Calculations on the LaYInGa(110) surface (space group P4mm) (13.0 Å slab) with optPBE-vdW (remark: doubtful: it includes the strain energy of another functional's geometry) yield a surface energy of 0.96 J/m².